Computed values

crystal; symmetry; theory; volume [Å³/atom]
LaPd; Cmcm, #63; HSE06; 26